Computed values

Q: What does r²SCAN ΔSCF give for a Ga atom (with a share of the trapped electrons; neighbours O at 1.90, 1.94 and 1.96 Å; nearest metal In at 2.65 Å; 4.07 Å from the defect) at interstitial H (charge -1; as a hydroxyl; nearest metals Ga at 2.3 Å, Ga at 2.4 Å, In at 2.7 Å, In at 2.8 Å and In at 3.0 Å) in amorphous In-Ga-Zn-O (In:Ga:Zn = 2:3:1) (remark: not checked against measurements; a learned potential made the glass; metals trap two of the electrons, and in HSE06 such forms are almost never as stable as charge +1; includes a lasting rearrangement of the glass; without the cell's charged background, about 0.2 eV higher per unit of positive charge)?
A: The Ga 2p binding energy relative to the average for gallium in the defect-free film is -0.34 eV.

Q: What does HSE06 ΔSCF on r²SCAN geometries give for the nearest metal to an H on metal at an O vacancy holding two H (charge +2) in amorphous Ga-Zn oxide (Ga:Zn = 5:1) (remark: not checked against measurements; a learned potential made the glass; without the cell's charged background, about 0.2 eV higher per unit of positive charge)?
A: The mean Ga 2p core-level binding-energy shift over 8 Ga sites (relative to the Ga mean in the defect-free film) is 0.35 eV, the lower end of the range of Ga 2p binding-energy shifts ΔE$_b$ at 8 Ga sites (zero at the Ga mean of the film without defects) is 0.05 eV and the E$_b$(Ga 2p, highest of 8 Ga sites) − E$_b$(Ga 2p, defect-free film mean) is 0.82 eV.